{"compound": "La2MnRh4Ge3", "space_group": "P-4m2", "system": "neutral Rh vacancy (site 2 of 3), 30-atom cell", "method": "PBEsol+DMFT", "remark": "not the ground state", "largest screened d-shell local moment in the paramagnetic phase [μB]": 3.794, "max. d-shell μ_inst [μB]": 3.917}